DFT results

GGA-PBEsol predicts that pyrite-type PbO2 in Pa-3 (+3% uniaxial strain along [001]) has an elastic strain energy of 4.670 meV atom⁻¹ and a stress along the uniaxial loading direction (positive for tension) of 3.970 GPa. MACE-MPA-0 (machine-learned potential) gives FePtPdNi in Pmm2 (-3.6% biaxial strain in the (100) plane) an elastic strain energy of 33.98 meV atom⁻¹ and a direction-averaged in-plane stress σ_ip (positive for tension) of -11.94 GPa. GGA-PBEsol gives Pb₃HgSe₂Te₂ in #65 (+2.4% (010) biaxial strain) (remark: doubtful) an elastic strain energy of 13.00 meV atom⁻¹. r²SCAN gives Hg₂Ge₂PAs₃ in #5 (-1% (001) biaxial strain) an elastic strain energy of 2.041 meV atom⁻¹ and a direction-averaged in-plane stress σ_ip (positive for tension) of -1.272 GPa. SevenNet-l3i5 (machine-learned potential) predicts that TiSnPb₂O₆ in #225 (+2.25% biaxial strain in (001), no Poisson relaxation) has an elastic strain energy of 14.55 meV atom⁻¹ and a direction-averaged in-plane stress σ_ip (positive for tension) of 7.354 GPa. Stillinger-Weber (force field) predicts that Zn₂Cd₅S₆Se in #160 (-2% [0001] uniaxial strain) has an elastic strain energy of 3.405 meV atom⁻¹ and a stress along the uniaxial loading direction (positive for tension) of -2.300 GPa. MACE-MPA-0 (machine-learned potential) predicts that Y6ScGaN8 in P2/m (+1.5% biaxial strain in the (001) plane) has an elastic strain energy of 6.558 meV atom⁻¹ and a direction-averaged in-plane stress σ_ip (positive for tension) of 4.923 GPa. PET-MAD-S 1.6 (machine-learned potential) gives Ga₈Si₃GeO₄ in #5 (-1.5% (100) biaxial strain) an elastic strain energy of 4.020 meV atom⁻¹ and a direction-averaged in-plane stress σ_ip (positive for tension) of -2.509 GPa. HSE gives Fe5Pt4Ni in P4/mmm (-1.5% uniaxial strain along [001]) (remark: doubtful) an elastic strain energy of 1.892 meV atom⁻¹. PET-MAD-S 1.6 (machine-learned potential) predicts that HgInPd₁₀Se₂ in #139 (-2% (001) biaxial strain) has an elastic strain energy of 6.342 meV atom⁻¹ and a direction-averaged in-plane stress σ_ip (positive for tension) of -3.200 GPa. r²SCAN+D3(BJ) predicts that W₃S₂Se₂Te₂ in #156 (-3% biaxial strain in (0001), no Poisson relaxation) has an elastic strain energy of 30.87 meV atom⁻¹ and a direction-averaged in-plane stress σ_ip (positive for tension) of -8.008 GPa. TM predicts that MgCaSr₂Cl₈ in #65 (+1% (100) biaxial strain) has an elastic strain energy of 1.089 meV atom⁻¹ and a direction-averaged in-plane stress σ_ip (positive for tension) of 0.728 GPa. CHGNet 0.3.0 (machine-learned potential) predicts that delafossite AgInO₂ ([1-100]–[11-20] shear strain: +1.12%) has an elastic strain energy of 0.181 meV atom⁻¹ and a stress in shear of 0.327 GPa. r²SCAN gives TiBaS₄ in #15 (+2% biaxial strain in (100), no Poisson relaxation) an elastic strain energy of 5.794 meV atom⁻¹ and a direction-averaged in-plane stress σ_ip (positive for tension) of 1.717 GPa. r²SCAN gives Ag₂Cu₇ in #162 ([0001]–[1-100] shear strain: +1.5%) an elastic strain energy of 0.434 meV atom⁻¹ and a stress in shear of 0.717 GPa. GGA-PBEsol predicts that zircon-type yttrium vanadate (+2% biaxial strain in (100), no Poisson relaxation) (remark: doubtful: two programs disagree under PBEsol) has an elastic strain energy of 10.74 meV atom⁻¹. r²SCAN gives delafossite CuInO2 in R-3m (+2.25% shear strain between [0001] and [11-20]) an elastic strain energy of 0.408 meV atom⁻¹ and a stress in shear of 0.426 GPa. DFT-LDA predicts that InSc₃N₄ in #221 (+2% biaxial strain in (001), no Poisson relaxation) has an elastic strain energy of 13.74 meV atom⁻¹ and a direction-averaged in-plane stress σ_ip (positive for tension) of 9.208 GPa. r²SCAN predicts that TiHfCd₂O₆ in #146 (-3% [0001] uniaxial strain) has an elastic strain energy of 5.703 meV atom⁻¹ and a stress along the uniaxial loading direction (positive for tension) of -4.639 GPa. GGA-PBEsol predicts that GaIn₅Sb₆ in #21 (+3% biaxial strain in (010), no Poisson relaxation) has an elastic strain energy of 16.73 meV atom⁻¹ and a direction-averaged in-plane stress σ_ip (positive for tension) of 2.523 GPa. r²SCAN predicts that Pb₇S₃SeTe₃ in #160 (-1.5% (10-10) biaxial strain) has an elastic strain energy of 3.576 meV atom⁻¹ and a direction-averaged in-plane stress σ_ip (positive for tension) of -1.249 GPa. HSE12s+SOC gives AlIrLu in #189 (-3.6% (0001) biaxial strain) (remark: doubtful) an elastic strain energy of 15.41 meV atom⁻¹. SevenNet-0 (machine-learned potential) predicts that Cr₂Ti₂HfN₅ in #160 (-3.6% (10-10) biaxial strain) has an elastic strain energy of 19.79 meV atom⁻¹ and a direction-averaged in-plane stress σ_ip (positive for tension) of -9.179 GPa. MS-B86bl predicts that dicalcium stannate in #55 (+3% biaxial strain in (010), no Poisson relaxation) has an elastic strain energy of 17.73 meV atom⁻¹ and a direction-averaged in-plane stress σ_ip (positive for tension) of 7.065 GPa.